Calculated properties

SiH4 on Ge(111) terminated by one Cl atom per surface Ge atom, 0.80 intact molecules per nm² by r2SCAN+rVV10 => Q_Bader(adsorbate), net 0.01 e, E_vac(after adsorption) − E_vac(before adsorption) 0.00 eV
isolated Cs⁰–Bi⁰ atom pair, lowest-energy state found, with respect to the isolated atoms by scalar-relativistic MP2 (remark: not checked against measurements; lacks spin-orbit coupling, which matters here) => V(r = 1.2 Å) 181.5 eV, V(r = 1.3 Å) 125.0 eV, V(r = 1.4 Å) 87.38 eV, V(r = 1.5 Å) 61.61 eV, V(r = 1.6 Å) 43.58 eV, V(r = 1.8 Å) 21.72 eV
gas-phase reaction GaH2(tBu) → GaH + isobutane by r2SCAN-D4//ωB97M-V (remark: not checked against measurements) => single-step enthalpy barrier at 298 K 195.5 kJ/mol
SiHBr3(a) → SiBr3(a) + H(a) step on the C49-TiSi2(021) slab terminated by Si (bulk cell with a < c < b) by optB88-vdW//rev-vdW-DF2 (remark: the same calculation in rev-vdW-DF2 missed its lab check) => activation energy (Ea) relative to the adsorbed reactant state 0.18 eV, transition-state energy referenced to the vapor-phase reactant -0.36 eV